{"formula": "(010) surface of fluorinated β-Ga₂O₃, 11.6 F atoms/nm²", "case": "reaction Ga* + 3 F* + SiI4(g) → Ga vacancy + GaF2I(g) + SiFI3(g) at a top Ga atom (originally bonded to 3 F and 2 O), 1.37 nm² slab cell", "xc": "ωB97M-V//r²SCAN+rVV10", "remark": "r2SCAN+rVV10 missed its lab check on which materials etch; the surface is metastable, as it has a lower form", "overall energy of reaction per atom etched [eV]": 3.69}
{"formula": "AlF₃ in its bulk form", "sg": "R-3c", "case": "etch reaction AlF3(s) + 2 HNMe2(g) → AlF(NMe2)2(g) + 2 HF(g)", "xc": "RPBE//r²SCAN+rVV10", "remark": "only r2SCAN+rVV10 has a lab check's verdict", "overall energy of reaction per atom etched [eV]": 3.92}
{"formula": "SnF₄ in its bulk form", "sg": "I4/mmm", "case": "etch reaction SnF4(s) + 2 PMe3(g) → SnF4(PMe3)2(g)", "xc": "HSE06-D3(BJ)//r²SCAN+rVV10", "remark": "only r2SCAN+rVV10 has a lab check's verdict", "overall energy of reaction per atom etched [eV]": -0.85}
{"formula": "fluorinated monoclinic ZrO2(-111), with 18.0 F per nm²", "case": "reaction Zr* + 4 F* + 3 HCl(g) → Zr vacancy + ZrFCl3(g) + 3 HF(g) at a top Zr atom (originally bonded to already come out onto the surface, 6.4 Å from its site, and has 6 F), in a rebuilt form of the surface, 1.33 nm² cell", "xc": "r²SCAN+rVV10", "remark": "this method missed its lab check on which materials etch; the surface has many rebuilt forms, and lower ones may exist; the surface is metastable, as it has a lower form", "overall energy of reaction per atom etched [eV]": 3.12}
{"formula": "In₂O₃ in its bulk form", "sg": "Ia-3", "case": "etch reaction 1/2 In2O3(s) + 3 HCl(g) + DME(g) → InCl3(DME)(g) + 1.5 H2O(g) (DME = 1,2-dimethoxyethane)", "xc": "HSE06-D3(BJ)//r²SCAN+rVV10", "remark": "only r2SCAN+rVV10 has a lab check's verdict; the last uptake includes an O atom's return to its site", "overall energy of reaction per atom etched [eV]": -1.45}
{"formula": "NiCl₂(101̄4) with a single NiCl₂ unit added", "case": "reaction Ni* + 2 Cl* + Hacac(g) → NiCl(acac)(g) + HCl(g) at the added Ni atom (originally bonded to 4 Cl), 1.44 nm² slab cell", "xc": "ωB97M-V//r²SCAN+rVV10", "remark": "r2SCAN+rVV10 missed its lab check on which materials etch", "overall energy of reaction per atom etched [eV]": 1.14}
{"formula": "fivefold site on the (100) surface of ScF₃", "case": "reaction Sc* + 3 F* + 2 Sn(acac)2(g) → Sc vacancy + ScF(acac)2(g) + 2 SnF(acac)(g) at a top Sc atom (originally bonded to 5 F), 1.62 nm² slab cell", "xc": "r²SCAN+rVV10", "remark": "this method missed its lab check on which materials etch; the vacancy's form may be peculiar to r2SCAN+rVV10", "overall energy of reaction per atom etched [eV]": 3.76}
{"formula": "HfF₄(100) with a single HfF₄ unit added", "case": "reaction Hf* + 4 F* + 2 CH4(g) → HfF2(CH3)2(g) + 2 HF(g) at the added Hf atom (originally bonded to 6 F), 1.52 nm² slab cell", "xc": "RPBE//r²SCAN+rVV10", "remark": "r2SCAN+rVV10 missed its lab check on which materials etch", "overall energy of reaction per atom etched [eV]": 4.43}
{"formula": "amorphous HfO₂ surface with an F coverage of 6.7 nm⁻²", "case": "reaction Hf* + 4 F* + HNMe2(g) → Hf vacancy + HfF3(NMe2)(g) + HF(g) at a top Hf atom (originally bonded to 5 F and 1 O), 1.19 nm² slab cell", "xc": "RPBE//r²SCAN+rVV10", "remark": "r2SCAN+rVV10 missed its lab check on which materials etch; one patch of a glass that a learned potential made; the surface is metastable, as it has a lower form", "overall energy of reaction per atom etched [eV]": 2.69}
{"formula": "ZnF2(110)", "case": "reaction Zn* + 2 F* + 2 CH4(g) → Zn vacancy + Zn(CH3)2(g) + 2 HF(g) at a top Zn atom (originally bonded to 5 F), 1.65 nm² cell", "xc": "ωB97M-V//r²SCAN+rVV10", "remark": "r2SCAN+rVV10 missed its lab check on which materials etch", "overall energy of reaction per atom etched [eV]": 5.55}
{"formula": "β-phase ZrF₄(100)", "case": "reaction Zr* + 4 F* + 4 NH3(g) → Zr vacancy + Zr(NH2)4(g) + 4 HF(g) at a top Zr atom (originally bonded to 6 F), 1.54 nm² slab cell", "xc": "r²SCAN+rVV10", "remark": "this method missed its lab check on which materials etch", "overall energy of reaction per atom etched [eV]": 8.74}
{"formula": "MgCl₂ in its bulk form", "sg": "R-3m", "case": "etch reaction MgCl2(s) + Hacac(g) → MgCl(acac)(g) + HCl(g)", "xc": "HSE06-D3(BJ)//r²SCAN+rVV10", "remark": "only r2SCAN+rVV10 has a lab check's verdict", "overall energy of reaction per atom etched [eV]": 2.13}